First-principles data

ZnMn3Te4 (P-43m) by r2SCAN+rVV10 -> ρ_calc 5.09 g/cc, ΔE vs. competing phases 30 meV atom⁻¹, cohesive energy 3.29 eV/atom
rubidium tetrafluoroferrate(III) (P4/mmm) by r2SCAN+U -> ρ_calc 3.71 g/cc, ΔE vs. competing phases 18 meV atom⁻¹
BaZrN2 (P4/nmm) by DFT (r2SCAN) -> ρ_calc 5.83 g/cc, ΔE vs. competing phases -136 meV atom⁻¹, cohesive energy 5.86 eV/atom
ordered MgTe0.75Se0.25 (Pm-3m) by DFT (r2SCAN) -> ρ_calc 4.65 g/cc, ΔE vs. competing phases 97 meV atom⁻¹, cohesive energy 3.09 eV/atom
Sc5Te4Se (C2/m) by DFT (r2SCAN) -> ρ_calc 5.52 g/cc, ΔE vs. competing phases 64 meV atom⁻¹, cohesive energy 4.56 eV/atom, electronic density of states at the Fermi level N(EF) 0.51 per eV per atom
Li4OI2 (I4/mmm) by r2SCAN+D4 -> ρ_calc 3.80 g/cc, ΔE vs. competing phases 29 meV atom⁻¹
AgIn16Ge16Te47 (P1) by r2SCAN+rVV10 -> ρ_calc 5.98 g/cc, ΔE vs. competing phases 20 meV atom⁻¹, cohesive energy 3.10 eV/atom, electronic density of states at the Fermi level N(EF) 0.11 per eV per atom
A-type samaria by DFT (r2SCAN) -> ρ_calc 7.89 g/cc, ΔE vs. competing phases 17 meV atom⁻¹ [experiment: Sm2O3 (phase not stated): density 7.43 g/cm³ (288 K, pycnometry)]
Bi2Te3 (C2/m) by r2SCAN+rVV10 -> ρ_calc 7.67 g/cc, ΔE vs. competing phases 66 meV atom⁻¹, cohesive energy 2.72 eV/atom [experiment: Bi2Te3 (R-3m): density 7.8587 g/cm³ (slightly Bi-rich), cohesive energy 2.34 eV per atom (heats of formation)]
Sr16ZnCo7Nb8O48 (Fm-3m) by r2SCAN+U -> ρ_calc 5.91 g/cc, ΔE vs. competing phases 5 meV atom⁻¹
RaGaAlSe4 (P4/nbm) by r2SCAN+rVV10 -> ρ_calc 5.07 g/cc, ΔE vs. competing phases 6 meV atom⁻¹, cohesive energy 4.11 eV/atom
CuAu-ordered In0.5Ga0.5Sb by r2SCAN+rVV10 -> ρ_calc 5.64 g/cc, ΔE vs. competing phases 17 meV atom⁻¹, cohesive energy 3.00 eV/atom
Na2HoWO4(PO4) (Ibca) by DFT (r2SCAN) -> ρ_calc 4.96 g/cc, ΔE vs. competing phases 24 meV atom⁻¹
Zr3Rh (I-42m) by DFT (r2SCAN) -> ρ_calc 7.57 g/cc, ΔE vs. competing phases 1 meV atom⁻¹, cohesive energy 6.07 eV/atom, electronic density of states at the Fermi level N(EF) 1.13 per eV per atom [experiment: Zr3Rh (amorphous): density 7.56 g/cm³ (melt-spun metallic glass, nominal composition)]
Cu2MgSiTe4 (I-42m) by r2SCAN+rVV10 -> ρ_calc 5.22 g/cc, ΔE vs. competing phases 25 meV atom⁻¹, cohesive energy 3.41 eV/atom
MnGaF5 (C2/c) by DFT (r2SCAN) -> ρ_calc 4.10 g/cc, ΔE vs. competing phases 12 meV atom⁻¹, cohesive energy 4.38 eV/atom [experiment: MnGaF5 (α, MnCrF5 type, Cmmm): density 4.09 g/cm³ (297 K)]